A sheet of AlN (space group P-6m2) (1 layer) was studied in rVV10, where its mean distance to the nearest neighbour equals 1.807 Å, its height between the outermost atoms equals 0.000 Å and its lattice constant a equals 3.129 Å.

Within WC, HfZr2N3 (space group I4/mmm) is found to have a density of states within about 0.2 eV of the Fermi level of 0.314 states/eV per atom.

zinc-blende AlP (space group F-43m) was studied in PBEsol, where its volume equals 20.5 Å³ per atom.

Within PBEsol, the PtNiGeSi(110) surface (space group P4mm) (7.0 Å film) is found to have a surface energy of 0.91 J/m².

NbV3O8 (space group P2/m) was studied in PBEsol (remark: doubtful: it includes the strain energy of another functional's geometry), where its formation energy equals -2.61 eV per atom.

Within PBEsol, SrPbHf2Si6O18 (space group P312) is found to have a formation energy of -2.98 eV per atom.

Within PBE, a sheet of GeBiInSe4 is found to have a lattice constant a of 4.051 Å, a lattice constant b of 7.105 Å, a mean distance to the nearest neighbour of 2.740 Å, a height between the outermost atoms of 10.13 Å and a mean distance from In to its 6 nearest neighbours of 2.839 Å.

Neutral V_Si in HfSiC2 (space group R3m) (28-atom cell, from the pure elements) was studied in PET-OMat-S (machine-learned potential), where its formation energy equals 5.76 eV.

Neutral V_Si in low cristobalite (SiO2) (24-atom cell) was studied in PBE, where its net spin moment of the cell equals 4 μB and its largest spin moment on one atom equals 0.923 μB.

Au substituting for Ru (next to 12 Ru) in Ru3Rh (space group P-6m2) (under -0.5% of biaxial strain in the (0001) plane, 8.33% Au) was studied in PBE, where its density of states within about 0.4 eV of the Fermi level equals 1.147 states/eV per atom.

tetragonal HfO2 was studied in rev-vdW-DF2 (remark: doubtful: it includes the strain energy of another functional's geometry), where its formation energy equals -3.75 eV per atom. In experiments on HfO2 (phase not stated), the formation enthalpy is -1120 kJ/mol, or -3.87 eV/atom (298 K).

In2GaAl2As5 (space group R3m) was studied in r2SCAN, where its hole mass (harmonic mean over directions) equals 0.168 m_e.